[DFT (r2SCAN)] Na₂CuO₃ (P1̄, #2), without spin polarization: theoretical least direct gap = 0.26 eV
[DFT (PBE)] wurtzite-derived Zn₃MoN₄: theoretical least direct gap = 2.40 eV
[r2SCAN+U] CsKCoO3 (Aem2): theoretical least direct gap = 1.85 eV
[hybrid DFT (HSE06)] NaTbS₂ (R3̄m, #166) (remark: 4f levels left out): theoretical least direct gap = 3.92 eV
[DFT (PBE)] monoclinic K₂TeI₆ (P2₁/c, #14): theoretical least direct gap = 1.88 eV
[DFT (PBE)] LiSr2ReO6 (I4/m): theoretical least direct gap = 2.04 eV
[r2SCAN+rVV10] KNaS (Pnma, #62): theoretical least direct gap = 3.24 eV
[DFT (r2SCAN)] Sr2CoSbO6 (P-1): theoretical least direct gap = 0.50 eV
[DFT (r2SCAN)] Li2CuF6 (P42/mnm): theoretical least direct gap = 0.48 eV
[hybrid DFT (HSE06)] Na₄Be₂O(BO₃)₂ (C2, #5): theoretical least direct gap = 5.69 eV
[PBE0] K2LiInF6 (R3): theoretical least direct gap = 8.34 eV, density = 3.20 g/cm³, energy above competing phases = 77 meV/atom
[hybrid DFT (HSE06)] BaTbCuS3 (Cmcm) (remark: 4f levels left out): theoretical least direct gap = 2.32 eV
[hybrid DFT (HSE06)] NaHP₂O₆ (Cc, #9): theoretical least direct gap = 7.35 eV
[hybrid DFT (HSE06)] antiperovskite Mg₃BiN: theoretical least direct gap = 1.47 eV
[hybrid DFT (HSE06)] Cs₂TlF₃ (P3̄m1, #164): theoretical least direct gap = 5.36 eV, density = 5.59 g/cm³, energy above competing phases = 28 meV/atom
[hybrid DFT (HSE06)] K₂AuBi (Cmcm, #63): theoretical least direct gap = 1.55 eV, density = 5.54 g/cm³, energy above competing phases = -40 meV/atom